With r²SCAN shifted to the HSE06 gap, we obtain for RbCr5S8 in C2/m a long-wavelength limit of the optical refractive index n_∞ of 2.84, an optical dielectric constant of 8.07, a RI at 589 nm of 3.34, a Δn (long-wavelength limit) of 0.143, a birefringence (λ = 589 nm) of 0.148 and a threshold energy for direct absorption of 1 per micrometer of 2.20 eV.

Calculations on Ba2CuAgAu6 in C2/m with r²SCAN yield a per-atom electron population of the occupied Au(5d) states of 9.8 and a normalized first moment of the occupied Au 5d projected density of states about E_F of -4.61 eV.